First-principles data

With ωB97M-V//ωB97X-D3(BJ), we obtain for gaseous Li(OH) (name: hydroxolithium) (remark: more diffuse functions might bind the anion more) a Li 2s AO contribution to the excess-electron MO (optimized anion) of 70 %, a residual weight of the relaxed anion's extra-electron orbital after projecting out the occupied free-atom shells of 29 % and an RMS radius of the excess-electron orbital in the relaxed anion of 4.0 Å.